Simulation summary

compound, system, theory, remark, result
GaSb (F-43m) with Ge on 1.56% of the Sb sites (2.7×10²⁰ cm⁻³), "periodic array of neutral dopants, at the undoped r2SCAN+rVV10 lattice, no spin-orbit coupling", TASK on r2SCAN geometries, not checked against measurements, "Fermi level depth below the valence band maximum (undoped host, rigid-band approximation, same hole concentration) 0.175 eV; Fermi-level density of states N(E_F) for the same number of holes in rigid host bands 2.5e+21 per eV per cm³"
"Ru(0001), with a quarter layer of O in hcp hollows (2×2)", "band of the symmetric Ru-C stretch of CH3 bonded to three Ru (one mode per cell) at the reacting site after the step AlMe3 → AlMe2* + Me*, 1.0 nm² cell", r2SCAN+rVV10, not checked against measurements; the product may have lower forms, IR intensity per cell from the dynamic dipole normal to the surface 0.5 km/mol
"silicon (100) surface (2×1) whose dimers each carry one hydrogen atom and one OH group, with all the groups on the same side of the row", "Cl atom (bonded to In; one of 3 alike) of intact adsorbed InCl3, θ = 0.85 nm⁻²", r2SCAN ΔSCF on r2SCAN+rVV10 geometries, "not checked against measurements; the surface is metastable, as it has a lower form; less sure, as electrons probably drifted into a level that the hole pulls down", Cl 2p3/2 core-level shift (CLS) from the line of Cl bound to In in gas-phase InCl3 -2.21 eV; final-state contribution to the Cl 2p3/2 core-level shift relative to Cl bonded to In in gas-phase InCl3 -1.13 eV
gaseous Ti(NMe2)3, name: tris(dimethylamido)titanium, G0W0@ωB97X-D3(BJ)//ωB97X-D3(BJ), not checked against measurements, "IE of occupied level 1, numbered from the top with degenerate levels merged 6.3 eV; IE of occupied level 2, numbered from the top with degenerate levels merged 7.9 eV; IE of occupied level 3, numbered from the top with degenerate levels merged 8.3 eV; IE of occupied level 4, numbered from the top with degenerate levels merged 10.8 eV; IE of occupied level 5, numbered from the top with degenerate levels merged 11.2 eV; IE of occupied level 6, numbered from the top with degenerate levels merged 12.6 eV"